DFT results

hexagonal Ta₃NbV₂N₆ in P6̄ by DFT (PBE) (remark: doubtful) => density of states N(E) averaged over approximately EF ± 0.4 eV 0.227 states/eV per atom
tetragonal WGeSi in I4mm, Sb on the Ge site, substitution level 1/9 by vdW-DF-C09 => density of states N(E) averaged over approximately EF ± 0.4 eV 0.203 states/eV per atom
hexagonal TaNbN₂ in P6̄m2 by TPSS => density of states N(E) averaged over approximately EF ± 0.4 eV 0.181 states/eV per atom
trigonal NbSi₂ in P3₁12, Ta on the Nb site, substitution level 1/9 by r2SCAN meta-GGA => density of states N(E) averaged over approximately EF ± 0.4 eV 0.298 states/eV per atom
rhombohedral ZrNbC₂ in R3̄m by vdW-DF-cx => density of states N(E) averaged over approximately EF ± 0.4 eV 0.306 states/eV per atom
Co3NiSi8 in Pm-3m by DFT-LDA => density of states N(E) averaged over approximately EF ± 0.4 eV 0.269 states/eV per atom
Pt3PdSi4 in Pm, As substituting for Si (site 1 of 4), 25% As by r2SCAN meta-GGA => density of states N(E) averaged over approximately EF ± 0.4 eV 0.303 states/eV per atom
orthorhombic Na₂PdAuPb₂ in F222 by DFT (PBEsol) => density of states N(E) averaged over approximately EF ± 0.4 eV 0.333 states/eV per atom, ΔE_mix vs. Fmmm NaAuPb and Fmmm NaPdPb -6.887 meV/atom
MgAg in P4/mmm, Cd substituting for Ag, under +1.5% of biaxial strain in the (001) plane, 1 in 16 by DFT (PBE) => density of states N(E) averaged over approximately EF ± 0.4 eV 0.316 states/eV per atom
tetragonal Fe₇CoNi₆ in P4/mmm, Cu on the Ni site (site 2 of 3), Cu doping level: 16.7% by DFT (PBEsol) => density of states N(E) averaged over approximately EF ± 0.4 eV 0.960 states/eV per atom, near-EF spin polarization -25.46 %, M_tot per cell 21.95 μB, maximum local spin moment 2.518 μB
cubic BaRh₂ in Fd3̄m, neutral Ba monovacancy, calculated in a cell of 24 atoms by r2SCAN meta-GGA (remark: doubtful: the average over energy may be far from the value at the Fermi level itself, and can even change the other way) => density of states N(E) averaged over approximately EF ± 0.4 eV 1.282 states/eV per atom
tetragonal CuPt in P4/mmm by DFT (PBEsol) (remark: doubtful) => density of states N(E) averaged over approximately EF ± 0.4 eV 0.832 states/eV per atom
trigonal Sn₂S₂SeTe in P3m1, Sb on the Te site, ε_biaxial = -2%, strain plane (0001) in the ordered-cell basis, doping level 1/4 by DFT-LDA => density of states N(E) averaged over approximately EF ± 0.4 eV 0.284 states/eV per atom
trigonal Pt₃Ni₄Ge₃Si in P3m1 by DFT (PBEsol) => density of states N(E) averaged over approximately EF ± 0.4 eV 0.440 states/eV per atom
tetragonal W₂CuAl₅ in P4/mmm, neutral W monovacancy (next to 8 Al and 4 Cu), calculated in a cell of 32 atoms by r2SCAN meta-GGA => density of states N(E) averaged over approximately EF ± 0.4 eV 0.190 states/eV per atom
C15 HfW₂, neutral Hf monovacancy, calculated in a cell of 24 atoms by r2SCAN+rVV10 => density of states N(E) averaged over approximately EF ± 0.4 eV 0.665 states/eV per atom
trigonal ZrPtSe₄ in P3̄m1 by DFT-LDA => density of states N(E) averaged over approximately EF ± 0.4 eV 0.196 states/eV per atom
tetragonal Au₄CoCuSn₂ in I4mm by DFT-LDA => density of states N(E) averaged over approximately EF ± 0.4 eV 0.619 states/eV per atom, near-EF spin polarization -40.58 %, maximum local spin moment 1.079 μB
trigonal SnGe₅Si₂ in P3m1, As on the Sn site, substitution level 1/4 by GFN1-xTB (tight binding) => density of states N(E) averaged over approximately EF ± 0.4 eV 0.154 states/eV per atom
rock salt TiC in Fm3̄m, Ta on the Ti site, substitution level 1/16 by r2SCAN meta-GGA => density of states N(E) averaged over approximately EF ± 0.4 eV 0.154 states/eV per atom
orthorhombic Hf₂Ti₂NbC₄N in Imm2 by r2SCAN meta-GGA => density of states N(E) averaged over approximately EF ± 0.4 eV 0.234 states/eV per atom, ΔE_mix vs. Imm2 Hf₂Ti₂NbN₅ and Imm2 Hf₂Ti₂NbC₅ -42.69 meV/atom
trigonal NiAl₂ in P3̄m1, Cd on the Al site, Cd doping level: 25% by WC => density of states N(E) averaged over approximately EF ± 0.4 eV 0.482 states/eV per atom
monoclinic WMo₃Pt₂Ag₂ in Pm, Mg on the Ag site (next to 2 Ag, 6 Mo and 4 Pt), Mg doping level: 25% by rev-vdW-DF2 => density of states N(E) averaged over approximately EF ± 0.4 eV 0.784 states/eV per atom
cubic Hf₄CN₃ in Pm3̄m, Ta on the Hf site (next to 2 C and 4 N), substitution level 1/16 by r2SCAN meta-GGA => density of states N(E) averaged over approximately EF ± 0.4 eV 0.269 states/eV per atom
orthorhombic Ba₄BiAs in Cmcm by DFT-LDA => density of states N(E) averaged over approximately EF ± 0.4 eV 0.616 states/eV per atom
Ti4InAlC2 in P-6m2, neutral In interstitial, 32-atom cell by DFT (PBE) => density of states N(E) averaged over approximately EF ± 0.4 eV 0.385 states/eV per atom
monoclinic Nb₂W₂S₆TeSe in Pm by PBE+D3(BJ) (remark: doubtful) => density of states N(E) averaged over approximately EF ± 0.4 eV 0.436 states/eV per atom
CoNiGe4 in R-3m by DFT (PBEsol) => density of states N(E) averaged over approximately EF ± 0.4 eV 0.361 states/eV per atom
Nb2TiC3 in P-3m1 by LAK => density of states N(E) averaged over approximately EF ± 0.4 eV 0.324 states/eV per atom
delta-MoN in P6₃mc, W on the Mo site (site 1 of 2), substitution level 1/16 by DFT (PBEsol) => density of states N(E) averaged over approximately EF ± 0.4 eV 0.401 states/eV per atom
hexagonal GeSiCSn in P6₃mc, neutral Si antisite on the Sn site, calculated in a cell of 32 atoms by DFT (PBEsol) => density of states N(E) averaged over approximately EF ± 0.4 eV 0.114 states/eV per atom
ZrTiN2 in R-3m by r2SCAN+rVV10 => density of states N(E) averaged over approximately EF ± 0.4 eV 0.374 states/eV per atom